First-principles data

Boltzmann equation in r2SCAN+U run on 12R-Ba4CeMn3O12 finished: share of the lattice thermal conductivity that is tunnelling between modes in r2SCAN+U at 300 K = 12.06 %, mean width of the phonons, as a share of their frequency, in r2SCAN+U at 300 K = 1.9 %
Boltzmann equation in r2SCAN+U run on SrCa2V2O8 (R-3) finished: share of the lattice thermal conductivity that is tunnelling between modes in r2SCAN+U at 300 K = 32.17 %, ratio of the best direction's lattice thermal conductivity to the worst's at 300 K by the Boltzmann equation in r2SCAN+U = 1.38, lattice thermal conductivity in its worst direction at 300 K by the Boltzmann equation in r2SCAN+U = 1.59 W/(m K), mean width of the phonons, as a share of their frequency, in r2SCAN+U at 300 K = 6.2 %, mean lattice thermal conductivity at 300 K by the Boltzmann equation in r2SCAN+U = 1.79 W/(m K)
Boltzmann equation in r2SCAN+U run on Al2MoO6 (No. 136) finished: share of the lattice thermal conductivity that is tunnelling between modes in r2SCAN+U at 300 K = 5.61 %, ratio of the best direction's lattice thermal conductivity to the worst's at 300 K by the Boltzmann equation in r2SCAN+U = 1.17, lattice thermal conductivity in its worst direction at 300 K by the Boltzmann equation in r2SCAN+U = 11.45 W/(m K), mean width of the phonons, as a share of their frequency, in r2SCAN+U at 300 K = 1.9 %, mean lattice thermal conductivity at 300 K by the Boltzmann equation in r2SCAN+U = 12.77 W/(m K)
Boltzmann equation in r2SCAN+U run on Dy2NiReO6 (No. 14) finished: share of the lattice thermal conductivity that is tunnelling between modes in r2SCAN+U at 300 K = 9.08 %, mean width of the phonons, as a share of their frequency, in r2SCAN+U at 300 K = 2.5 %
Boltzmann equation in r2SCAN+U run on SrNi2F6 (No. 162) finished: share of the lattice thermal conductivity that is tunnelling between modes in r2SCAN+U at 300 K = 6.59 %, mean width of the phonons, as a share of their frequency, in r2SCAN+U at 300 K = 2.6 %
Boltzmann equation in r2SCAN+U run on α-manganese(II) orthogermanate finished: share of the lattice thermal conductivity that is tunnelling between modes in r2SCAN+U at 300 K = 12.64 %, mean width of the phonons, as a share of their frequency, in r2SCAN+U at 300 K = 3.3 %
Boltzmann equation in r2SCAN+U run on barium hypomanganate (No. 166) finished: share of the lattice thermal conductivity that is tunnelling between modes in r2SCAN+U at 300 K = 31.71 %, mean width of the phonons, as a share of their frequency, in r2SCAN+U at 300 K = 7.2 %
Boltzmann equation in r2SCAN+U run on NbV2O6 (No. 1) finished: share of the lattice thermal conductivity that is tunnelling between modes in r2SCAN+U at 300 K = 3.57 %, mean width of the phonons, as a share of their frequency, in r2SCAN+U at 300 K = 1.7 %